crystal; symmetry; theory; E_f [eV per atom]
Mn2NiAl3; No. 164; r2SCAN; -0.38
Na4Mn2Sc3RhO10; No. 8; r2SCAN; -2.52
Zn4PF5; No. 4; r2SCAN+rVV10; -1.98
In7Si2; No. 166; r2SCAN; 0.18
LuOsPd; No. 194; r2SCAN; -0.29
Ni2Bi; No. 62; r2SCAN+rVV10; 0.23
SrRuO5; No. 14; r2SCAN; -1.51
CrMoF7; No. 15; r2SCAN+U+rVV10; -2.79